## bare Ru(0001), tetrakis(dimethylamido)hafnium adsorbed on a full inhibitor layer of diethyl sulfide (bound by Et2S → C2H5S* + C2H5*; 2.5 per nm²), 1.57 nm² cell, gas at 10 Pa
transition-state theory on rev-vdW-DF2//r2SCAN+rVV10 results
remark: not checked against measurements; with estimated vibrations
log10 θ_mol,eq (fractional, non-reactive) at 250 °C: -9.0

## Sn(NMe2)4 adsorbed on β-Si3N4(0001) with 6.0 NH2 and 6.0 NH per nm², coverage 0.67 per nm², intact
r2SCAN+rVV10 results
minimum H-bond length, surface N-H···N (H···acceptor distance): 2.15 Å
largest change in Sn–N bond distance upon adsorption: 0.018 Å
largest change in C–H bond distance upon adsorption: 0.011 Å

## interstitial O at the coincidence interface of Al3Sc(111) with two sheets of graphene, one solute atom in 0.87 nm², cells matched 3:16 at the surfaces, in-plane twist 30°, graphene strains 1.8% and 1.8%
RPBE+D4 results
remark: the same calculation in r2SCAN missed its lab check; an idealized interface, with no sites tried inside the graphene
change in work of separation per solute atom (Rice-Wang model, solute left on the graphene surface, negative for embrittlement): 5.39 eV

## 4H-SiC (P6₃mc, #186), Ca substituting for Si, 4H phase, silicon k position, q = -2, 1×10²⁶ defects/m³, orientation-averaged, no scattering by free electrons or holes
r2SCAN + T-matrix and Boltzmann transport results
remark: this method missed its lab check on dopants that give free carriers; the defect's scattering is probably a little low
lattice thermal conductivity at 300 K with defect scattering from force-constant changes only: 196 W/mK